First-principles data

platinum at the coincidence-lattice interface between Ru(0001) and the O-terminated (0001) face of α-quartz SiO2, solute coverage 1 atom per 0.82 nm², 13:4 coincidence cell, 13.9° rotation, SiO2 strained -0.9% and -0.9%
functional: PBEsol
remark: not checked against measurements; an idealized interface, with no sites tried inside the SiO2
segregation energy from a substitutional site in bulk Ru (negative if bound) (most stable site): -0.24 eV

Sn at the (21-31) twin boundary in hcp Ru, substituting on the most open Ru site, one solute atom per 0.93 nm²
functional: r2SCAN
remark: this method missed its lab check
segregation energy from a substitutional site in bulk Ru (negative if bound): -1.15 eV